Within harmonic transition-state theory on rev-vdW-DF2, the reaction TiH(N(CH3)2)2Cl* → Ti(N(CH3)2)2Cl* + H* on Al-terminated Al3Ti(110) (remark: this method missed its lab check on barriers) is found to have a log10 of the forward rate constant in s⁻¹ at 200 °C of 5.9, a log10 of the forward rate constant in s⁻¹ at 300 °C of 7.3, a log10 of the forward rate constant in s⁻¹ at 400 °C of 8.3 and a log10 of the reverse rate constant in s⁻¹ at 300 °C, per site at unit coverages of 8.4.

Within harmonic transition-state theory on RPBE//rev-vdW-DF2, the reaction NiCl2* + SiCl3* → NiCl* + SiCl4* on Ni-terminated δ-Ni2Si(100) (axes b < a < c) (remark: further bonds break past the saddle) is found to have a log₁₀(k1/s⁻¹), forward step, per site with θ = 1 for each adsorbed reactant, T = 200 °C of -2.0, a log₁₀(k1/s⁻¹), forward step, per site with θ = 1 for each adsorbed reactant, T = 300 °C of 0.6, a log₁₀(k1/s⁻¹), forward step, per site with θ = 1 for each adsorbed reactant, T = 400 °C of 2.4 and a log10 of the reverse rate constant in s⁻¹ at 300 °C, per site at unit coverages of 8.9.

the reaction of AlCl* with H* forming Al* and HCl* on Al/Sc-terminated Al₃Sc(111) was studied in harmonic transition-state theory on r²SCAN+rVV10//rev-vdW-DF2 (remark: the same calculation in rev-vdW-DF2 missed its lab check on barriers; only an estimate, as no saddle converged), where its log₁₀(k1/s⁻¹), forward step, per site with θ = 1 for each adsorbed reactant, T = 200 °C equals -6.3, its log₁₀(k1/s⁻¹), forward step, per site with θ = 1 for each adsorbed reactant, T = 300 °C equals -2.7, its log₁₀(k1/s⁻¹), forward step, per site with θ = 1 for each adsorbed reactant, T = 400 °C equals -0.2 and its log10 of the reverse rate constant in s⁻¹ at 300 °C, per site at unit coverages equals 12.7.

Within harmonic transition-state theory on rev-vdW-DF2, the surface reaction MoO₂F₂* + Zn* ⟶ MoO₂F* + ZnF* on the Mo(110) slab (remark: this method missed its lab check on barriers; the saddle is only one stage's, and another may be higher; a lower path, on which other bonds change too, may exist; the barrier may be too low, as DFT didn't follow the whole path; DFT didn't follow the whole path) is found to have a log₁₀(k1/s⁻¹), forward step, per site with θ = 1 for each adsorbed reactant, T = 200 °C of 4.1, a log₁₀(k1/s⁻¹), forward step, per site with θ = 1 for each adsorbed reactant, T = 300 °C of 5.8, a log₁₀(k1/s⁻¹), forward step, per site with θ = 1 for each adsorbed reactant, T = 400 °C of 7.0 and a log10 of the reverse rate constant in s⁻¹ at 300 °C, per site at unit coverages of 5.3.

Within harmonic transition-state theory on r²SCAN+rVV10//rev-vdW-DF2, CCC(C)CCHC(C)O(ads) → CCC(C)CCHCO(ads) + C(ads) on Ru(101̄1) (remark: the same calculation in rev-vdW-DF2 missed its lab check on barriers) is found to have a log10 of the forward rate constant in s⁻¹ at 200 °C of 4.3, a log10 of the forward rate constant in s⁻¹ at 300 °C of 5.9, a log10 of the forward rate constant in s⁻¹ at 400 °C of 7.0 and a log10 of the reverse rate constant in s⁻¹ at 300 °C, per site at unit coverages of -0.9.

Within harmonic transition-state theory on optB88-vdW//rev-vdW-DF2, the reaction SiI2OCH3* → SiIOCH3* + I* on Si-terminated NbSi2(10-12) (remark: the same calculation in rev-vdW-DF2 missed its lab check on barriers) is found to have a log10 of the forward rate constant in s⁻¹ at 200 °C of 11.1, a log10 of the forward rate constant in s⁻¹ at 300 °C of 11.3 and a log10 of the forward rate constant in s⁻¹ at 400 °C of 11.5.

the reaction Mo(NH2)F3* → Mo(HF)(NH)F2* on Mo/N-terminated β-Mo2N(001) was studied in harmonic transition-state theory on r²SCAN+rVV10//rev-vdW-DF2 (remark: the same calculation in rev-vdW-DF2 missed its lab check on barriers; may include the slab's own magnetism; only an estimate, as no saddle converged), where its log10 of the forward rate constant in s⁻¹ at 200 °C equals -12.2, its log10 of the forward rate constant in s⁻¹ at 300 °C equals -7.4 and its log10 of the forward rate constant in s⁻¹ at 400 °C equals -4.1.

the reaction cyclo[C(CH3)CH2CH2CH2CH]* → cyclo[C(CH3)CH2CH2CHCH]* + H* on Si-terminated PtSi(011) (axes b < a < c) was studied in harmonic transition-state theory on RPBE//rev-vdW-DF2 (remark: the saddle is mainly another motion than the bond's breaking), where its log10 of the forward rate constant in s⁻¹ at 200 °C equals 2.2, its log10 of the forward rate constant in s⁻¹ at 300 °C equals 4.3, its log10 of the forward rate constant in s⁻¹ at 400 °C equals 5.7, its log10 of the reverse rate constant in s⁻¹ at 300 °C, per site at unit coverages equals 3.4 and its log10 of the fraction of gas-phase collisions with the surface that lead to reaction at 300 °C equals -9.1.

H loss from CNH₂* to give CNH* and H* on Si-terminated C49-TiSi₂(021) (a axis shortest, b axis longest) was studied in harmonic transition-state theory on rev-vdW-DF2 (remark: this method missed its lab check on barriers), where its log10 of the forward rate constant in s⁻¹ at 200 °C equals 4.3, its log10 of the forward rate constant in s⁻¹ at 300 °C equals 5.9, its log10 of the forward rate constant in s⁻¹ at 400 °C equals 7.1 and its log10 of the reverse rate constant in s⁻¹ at 300 °C, per site at unit coverages equals 3.2.

Within harmonic transition-state theory on r²SCAN+rVV10//rev-vdW-DF2, the surface dissociation step SiH₂F₂* + * → SiH₂F* + F* on Co/Si-terminated CoSi(100) (remark: the same calculation in rev-vdW-DF2 missed its lab check on barriers; it probably has a faster way to split; the slab's lower magnetic state isn't used) is found to have a log10 of the forward rate constant in s⁻¹ at 200 °C of 7.7, a log10 of the forward rate constant in s⁻¹ at 300 °C of 8.5, a log10 of the forward rate constant in s⁻¹ at 400 °C of 9.0, a log10 of the reverse rate constant in s⁻¹ at 300 °C, per site at unit coverages of 9.0 and a log10 of the fraction of gas-phase collisions with the surface that lead to reaction at 300 °C of 0.0.

the carbon-depositing step COH* → OH* + C* on silicon-terminated Mo₅Si₃(110) was studied in harmonic transition-state theory on r²SCAN+rVV10//rev-vdW-DF2 (remark: the same calculation in rev-vdW-DF2 missed its lab check on barriers), where its log10 of the forward rate constant in s⁻¹ at 200 °C equals -0.2, its log10 of the forward rate constant in s⁻¹ at 300 °C equals 2.0, its log10 of the forward rate constant in s⁻¹ at 400 °C equals 3.6 and its log10 of the reverse rate constant in s⁻¹ at 300 °C, per site at unit coverages equals -0.9.

Within harmonic transition-state theory on r²SCAN+rVV10//rev-vdW-DF2, the reaction W(Cp)* + H* → W* + CpH* on W(110) (remark: the same calculation in rev-vdW-DF2 missed its lab check on barriers; the saddle is only one stage's, and another may be higher; DFT didn't follow the whole path) is found to have a log₁₀(k1/s⁻¹), forward step, per site with θ = 1 for each adsorbed reactant, T = 200 °C of -6.4, a log₁₀(k1/s⁻¹), forward step, per site with θ = 1 for each adsorbed reactant, T = 300 °C of -3.3, a log₁₀(k1/s⁻¹), forward step, per site with θ = 1 for each adsorbed reactant, T = 400 °C of -1.0 and a log10 of the reverse rate constant in s⁻¹ at 300 °C, per site at unit coverages of 4.0.

CH₂CCCCH₂* dissociation into CH₂CC* + CH₂C* on ScSi(010) with a mixed Sc/Si termination (c < a < b) was studied in harmonic transition-state theory on optB88-vdW//rev-vdW-DF2 (remark: the same calculation in rev-vdW-DF2 missed its lab check on barriers), where its log10 of the forward rate constant in s⁻¹ at 200 °C equals -0.6, its log10 of the forward rate constant in s⁻¹ at 300 °C equals 1.8, its log10 of the forward rate constant in s⁻¹ at 400 °C equals 3.4, its log10 of the reverse rate constant in s⁻¹ at 300 °C, per site at unit coverages equals 3.7 and its log10 of the fraction of gas-phase collisions with the surface that lead to reaction at 300 °C equals 0.0.

the reaction Al(Me-amd)(CH3)* → Al(Me-amd)* + CH3* on Al-terminated θ-CuAl2(001) precovered with 8.2 N per nm² (1.46 nm² cell, Me-amd: N,N'-dimethylacetamidinate) was studied in harmonic transition-state theory on optB88-vdW//rev-vdW-DF2 (remark: the same calculation in rev-vdW-DF2 missed its lab check on clean surfaces' barriers; the surface itself rearranges; the saddle has no imaginary mode on a rigid slab; the search may have missed a lower arrangement of the layer; may include a further rebuilding of the surface), where its log10 of the forward rate constant in s⁻¹ at 200 °C equals -2.5, its log10 of the forward rate constant in s⁻¹ at 300 °C equals 0.1, its log10 of the forward rate constant in s⁻¹ at 400 °C equals 1.9 and its log10 of the reverse rate constant in s⁻¹ at 300 °C, per site at unit coverages equals 6.9.

SiBr₄* → SiBr₃* + Br* on the Si-terminated (101̄1) surface of hexagonal MoSi₂ was studied in harmonic transition-state theory on rev-vdW-DF2 (remark: this method missed its lab check on barriers; the surface itself rearranges), where its log10 of the forward rate constant in s⁻¹ at 200 °C equals 7.5, its log10 of the forward rate constant in s⁻¹ at 300 °C equals 8.5, its log10 of the forward rate constant in s⁻¹ at 400 °C equals 9.2, its log10 of the reverse rate constant in s⁻¹ at 300 °C, per site at unit coverages equals -1.1 and its log10 of the fraction of gas-phase collisions with the surface that lead to reaction at 300 °C equals -3.9.

Within harmonic transition-state theory on RPBE//rev-vdW-DF2, SiH₂* → SiH* + H* on Si-terminated TiSi(210) (b < c < a) is found to have a log10 of the forward rate constant in s⁻¹ at 200 °C of 7.5, a log10 of the forward rate constant in s⁻¹ at 300 °C of 8.6, a log10 of the forward rate constant in s⁻¹ at 400 °C of 9.3 and a log10 of the reverse rate constant in s⁻¹ at 300 °C, per site at unit coverages of 11.1.

loss of one H atom from adsorbed SiHCl₂ to the surface, forming SiCl₂* and H*, on Si-terminated CoSi₂(111) was studied in harmonic transition-state theory on r²SCAN+rVV10//rev-vdW-DF2 (remark: the same calculation in rev-vdW-DF2 missed its lab check on barriers), where its log10 of the forward rate constant in s⁻¹ at 200 °C equals 10.3, its log10 of the forward rate constant in s⁻¹ at 300 °C equals 10.7, its log10 of the forward rate constant in s⁻¹ at 400 °C equals 10.9 and its log10 of the reverse rate constant in s⁻¹ at 300 °C, per site at unit coverages equals 7.3.

Within harmonic transition-state theory on r²SCAN+rVV10//rev-vdW-DF2, TiI₂* + H* → TiI* + HI* on TiN(100) (N/Ti termination) (remark: the same calculation in rev-vdW-DF2 missed its lab check on barriers; the saddle is mainly another motion than the bond's breaking) is found to have a log₁₀(k1/s⁻¹), forward step, per site with θ = 1 for each adsorbed reactant, T = 200 °C of -15.7, a log₁₀(k1/s⁻¹), forward step, per site with θ = 1 for each adsorbed reactant, T = 300 °C of -10.6, a log₁₀(k1/s⁻¹), forward step, per site with θ = 1 for each adsorbed reactant, T = 400 °C of -7.0 and a log10 of the reverse rate constant in s⁻¹ at 300 °C, per site at unit coverages of 11.4.

the reaction Rh(cod)(Cp)* + H* → Rh(cod)* + CpH* on Rh(111) (cod: 1,5-cyclooctadiene) was studied in harmonic transition-state theory on rev-vdW-DF2 (remark: this method missed its lab check on barriers; the path may rise further; only an estimate, as no saddle converged), where its log₁₀(k1/s⁻¹), forward step, per site with θ = 1 for each adsorbed reactant, T = 200 °C equals 2.5, its log₁₀(k1/s⁻¹), forward step, per site with θ = 1 for each adsorbed reactant, T = 300 °C equals 4.3, its log₁₀(k1/s⁻¹), forward step, per site with θ = 1 for each adsorbed reactant, T = 400 °C equals 5.6 and its log10 of the reverse rate constant in s⁻¹ at 300 °C, per site at unit coverages equals -7.2.

the surface reaction Ta(CH₃)₃Cl₂* + Al(CH₃)₂Cl* ⟶ Ta(CH₃)₃Cl* + Al(CH₃)₂Cl₂* on the Al-terminated Al₃Ta(110) slab was studied in harmonic transition-state theory on optB88-vdW//rev-vdW-DF2 (remark: the same calculation in rev-vdW-DF2 missed its lab check on barriers; an adsorbed state has a lower form, perhaps behind a barrier; only an estimate, as no saddle converged; further bonds break past the saddle), where its log₁₀(k1/s⁻¹), forward step, per site with θ = 1 for each adsorbed reactant, T = 200 °C equals 2.6, its log₁₀(k1/s⁻¹), forward step, per site with θ = 1 for each adsorbed reactant, T = 300 °C equals 4.4 and its log₁₀(k1/s⁻¹), forward step, per site with θ = 1 for each adsorbed reactant, T = 400 °C equals 5.7.

Within harmonic transition-state theory on optB88-vdW//rev-vdW-DF2, the reaction Ni(CH2CHCH)(Cp)* → Ni(Cp)* + CH2CHCH* on Ni/Si-terminated NiSi(111) (remark: the same calculation in rev-vdW-DF2 missed its lab check on barriers) is found to have a log10 of the forward rate constant in s⁻¹ at 200 °C of 8.0, a log10 of the forward rate constant in s⁻¹ at 300 °C of 8.8, a log10 of the forward rate constant in s⁻¹ at 400 °C of 9.4 and a log10 of the reverse rate constant in s⁻¹ at 300 °C, per site at unit coverages of 3.4.

Within harmonic transition-state theory on RPBE//rev-vdW-DF2, the reaction cyclo[CCHCHCHCH]* → CHCHCHCHC* on Co(0001) is found to have a log10 of the forward rate constant in s⁻¹ at 200 °C of 7.5, a log10 of the forward rate constant in s⁻¹ at 300 °C of 8.4, a log10 of the forward rate constant in s⁻¹ at 400 °C of 9.0 and a base-10 logarithm of the reverse reaction rate constant in s⁻¹ at 300 °C of 5.2.

the surface reaction IrCl(CO)₃* + H* ⟶ Ir(CO)₃* + HCl* on the Ir(111) slab was studied in harmonic transition-state theory on rev-vdW-DF2 (remark: this method missed its lab check on barriers), where its log₁₀(k1/s⁻¹), forward step, per site with θ = 1 for each adsorbed reactant, T = 200 °C equals 2.2, its log₁₀(k1/s⁻¹), forward step, per site with θ = 1 for each adsorbed reactant, T = 300 °C equals 4.2, its log₁₀(k1/s⁻¹), forward step, per site with θ = 1 for each adsorbed reactant, T = 400 °C equals 5.6 and its log10 of the reverse rate constant in s⁻¹ at 300 °C, per site at unit coverages equals 10.9.

the reaction Al(C2H5)3* → Al(C2H5)2* + C2H5* on Al/Ni-terminated NiAl(110) precovered with 2.1 CH2CHCH2 per nm² (0.94 nm² cell) was studied in harmonic transition-state theory on optB88-vdW//rev-vdW-DF2 (remark: the same calculation in rev-vdW-DF2 missed its lab check on clean surfaces' barriers; only an estimate, as no saddle converged; may be too fast, as any rise to the separated fragments isn't counted), where its log10 of the forward rate constant in s⁻¹ at 200 °C equals 8.3, its log10 of the forward rate constant in s⁻¹ at 300 °C equals 8.9, its log10 of the forward rate constant in s⁻¹ at 400 °C equals 9.2 and its log10 of the probability of reaction per impinging gas molecule at 300 °C, provided the layer does not block it equals 0.0.

Within harmonic transition-state theory on optB88-vdW//rev-vdW-DF2, the reaction Ni(Me-amd)* + O* → Ni(CH3NC(CH3)NCH2)* + OH* on Ni(111) (Me-amd: N,N'-dimethylacetamidinate) (remark: the same calculation in rev-vdW-DF2 missed its lab check on barriers) is found to have a log₁₀(k1/s⁻¹), forward step, per site with θ = 1 for each adsorbed reactant, T = 200 °C of 0.9, a log₁₀(k1/s⁻¹), forward step, per site with θ = 1 for each adsorbed reactant, T = 300 °C of 3.0, a log₁₀(k1/s⁻¹), forward step, per site with θ = 1 for each adsorbed reactant, T = 400 °C of 4.5 and a log10 of the reverse rate constant in s⁻¹ at 300 °C, per site at unit coverages of 2.9.

the SiH₂Cl₂* → SiHCl₂* + H* step on ruthenium/silicon-terminated CsCl-type RuSi(110) was studied in harmonic transition-state theory on RPBE//rev-vdW-DF2 (remark: it probably has a faster way to split), where its log10 of the forward rate constant in s⁻¹ at 200 °C equals 10.4, its log10 of the forward rate constant in s⁻¹ at 300 °C equals 10.9, its log10 of the forward rate constant in s⁻¹ at 400 °C equals 11.3, its log10 of the reverse rate constant in s⁻¹ at 300 °C, per site at unit coverages equals 10.1 and its log10 of the fraction of gas-phase collisions with the surface that lead to reaction at 300 °C equals 0.0.

Within harmonic transition-state theory on RPBE//rev-vdW-DF2, Ta(NH)Cl₂* + H* → Ta(NH)Cl* + HCl* on the N-terminated ε-TaN(101̄1) surface (remark: a lower path, on which other bonds change too, may exist; the barrier may be far too high, as the path may not begin at the reactant's lowest pose; the saddle is mainly another motion than the bond's breaking; a reactant or product has no intact minimum) is found to have a log₁₀(k1/s⁻¹), forward step, per site with θ = 1 for each adsorbed reactant, T = 200 °C of -21.3, a log₁₀(k1/s⁻¹), forward step, per site with θ = 1 for each adsorbed reactant, T = 300 °C of -15.0 and a log₁₀(k1/s⁻¹), forward step, per site with θ = 1 for each adsorbed reactant, T = 400 °C of -10.6.

Within harmonic transition-state theory on RPBE//rev-vdW-DF2, the surface reaction Al(CH₂CHCH₂)(C₂H₅)_ads → Al(CH₂CHCH₂)_ads + C₂H₅_ads at the Al/Ir-terminated (110) surface of IrAl is found to have a log10 of the forward rate constant in s⁻¹ at 200 °C of 0.8, a log10 of the forward rate constant in s⁻¹ at 300 °C of 2.8, a log10 of the forward rate constant in s⁻¹ at 400 °C of 4.2 and a log10 of the reverse rate constant in s⁻¹ at 300 °C, per site at unit coverages of 7.4.

Within harmonic transition-state theory on rev-vdW-DF2, the reaction ZrCl* + H* → Zr* + HCl* on Si-terminated ZrSi2(021) (axes c < a < b) (remark: this method missed its lab check on barriers; probably too high; no saddle, and the path may rise further) is found to have a log₁₀(k1/s⁻¹), forward step, per site with θ = 1 for each adsorbed reactant, T = 200 °C of -15.0, a log₁₀(k1/s⁻¹), forward step, per site with θ = 1 for each adsorbed reactant, T = 300 °C of -10.0 and a log₁₀(k1/s⁻¹), forward step, per site with θ = 1 for each adsorbed reactant, T = 400 °C of -6.4.